Computed values

reconstructed clean β-Si3N4(0001), one impact of a neutral 35 eV Ar atom, impact along the surface normal, aimed at 0.1 Å from the centre of the broadest gap between the top-lying atoms, b = 0.24 Å relative to N 1.7 Å below the top and b = 1.54 Å relative to Si 1.9 Å below the top, slab at 0 K by r²SCAN molecular dynamics (remark: one trajectory, not a mean) -> maximum depth d_max of Ar below the topmost host atom (negative above it) 1.52 Å, closest approach d_min of the incident particle to any N atom 1.62 Å, closest approach d_min of the incident particle to any Si atom 1.80 Å, max. recoil energy (target Si atoms) 3.26 eV, max. recoil energy (target N atoms) 13.41 eV